DFT results

vdW-DF-C09 predicts that monoclinic RbKSe₅ [No. 8] has a mean electron mass of 0.27 electron masses.

r2SCAN predicts that tetragonal tungsten trioxide [No. 113] (-1.6% uniaxial strain along [001]) (remark: doubtful) has a mean electron mass of 0.41 electron masses. In experiments on unstrained WO3 (P21/c), the electron mass is 0.9 m_e (298 K, approximate value).

rev-vdW-DF2 gives tellurite (tellurium dioxide) a mean electron mass of 0.50 electron masses.

PBEsol predicts that triclinic scandium tantalate [No. 1] has a mean electron mass of 1.87 electron masses.

rVV10 predicts that monoclinic C₁₃H₁₀N₄O₅ [No. 5] (at 1 GPa) (remark: doubtful) has a mean electron mass of 3.12 electron masses.

PBEsol gives tetragonal strontium zirconate (at 3 GPa) a mean electron mass of 0.70 electron masses.

HSE06 gives monoclinic LiGaSTe [No. 9] (remark: doubtful) a mean electron mass of 0.30 electron masses.

r2SCAN predicts that rhombohedral SrAl₂SnO₆ [No. 155] has a mean electron mass of 0.32 electron masses.

r2SCAN predicts that trigonal Ba₂AlGaSn₂H₂ [No. 156] (+2.25% uniaxial strain along [0001], other dimensions held) has a mean electron mass of 0.07 electron masses.

r²SCAN+D3(BJ) predicts that monoclinic BaSrBi₄O₈ [No. 8] has a mean electron mass of 0.46 electron masses.

r2SCAN predicts that HgZnO2 [R-3m] (-0.8% biaxial strain in the (10-10) plane) (remark: doubtful: a label or description may not fit the structure that was computed) has a mean electron mass of 0.38 electron masses.

vdW-DF-cx predicts that rhombohedral magnesium cyanamide [No. 166] (-3% uniaxial strain along [0001]) has a mean electron mass of 0.97 electron masses.